DFT results

When anatase-type ZrO2 [I41/amd] (temperature: 600) is calculated with Boltzmann equation in PET-MAD, on a structure that the potential relaxed and DFT didn't, the mean LTC at 600 K (phonon Boltzmann equation, machine-learned force field) is 4.68 W/mK, the maximum directional lattice thermal conductivity κ_lat at T = 600 K (BTE with MLIP force constants) is 5.47 W/mK, the phonon thermal conductivity κph in the direction where it is lowest, from the Boltzmann equation with an ML potential at 600 K is 3.10 W/mK, the MLIP-based Boltzmann-transport lattice thermal conductivity anisotropy (highest/lowest direction) at 600 K is 1.76, the mean lattice contribution to the thermal conductivity at 600 K with all elements monoisotopic (Boltzmann equation, machine-learnt potential) is 4.69 W/mK and the average phonon linewidth-to-frequency ratio at 600 K from the Boltzmann transport equation with a machine-learned interatomic potential is 6.2 %.
We ran Boltzmann equation in PET-MAD (on a structure that the potential relaxed and DFT didn't) on fergusonite LaNbO4 [C2/c] (temperature: 600) and found that its mean LTC at 600 K (phonon Boltzmann equation, machine-learned force field) is 1.80 W/mK, its maximum directional lattice thermal conductivity κ_lat at T = 600 K (BTE with MLIP force constants) is 2.10 W/mK, its phonon thermal conductivity κph in the direction where it is lowest, from the Boltzmann equation with an ML potential at 600 K is 1.40 W/mK, its MLIP-based Boltzmann-transport lattice thermal conductivity anisotropy (highest/lowest direction) at 600 K is 1.45, its mean lattice contribution to the thermal conductivity at 600 K with all elements monoisotopic (Boltzmann equation, machine-learnt potential) is 1.80 W/mK and its average phonon linewidth-to-frequency ratio at 600 K from the Boltzmann transport equation with a machine-learned interatomic potential is 7.2 %.
When yttrium orthophosphate (YPO4) [I41/a] (temperature: 600) is calculated with Boltzmann equation in PET-MAD (on a structure that the potential relaxed and DFT didn't), the mean LTC at 600 K (phonon Boltzmann equation, machine-learned force field) is 4.60 W/mK, the maximum directional lattice thermal conductivity κ_lat at T = 600 K (BTE with MLIP force constants) is 5.30 W/mK, the phonon thermal conductivity κph in the direction where it is lowest, from the Boltzmann equation with an ML potential at 600 K is 3.10 W/mK, the MLIP-based Boltzmann-transport lattice thermal conductivity anisotropy (highest/lowest direction) at 600 K is 1.73, the mean lattice contribution to the thermal conductivity at 600 K with all elements monoisotopic (Boltzmann equation, machine-learnt potential) is 4.60 W/mK and the average phonon linewidth-to-frequency ratio at 600 K from the Boltzmann transport equation with a machine-learned interatomic potential is 2.2 %.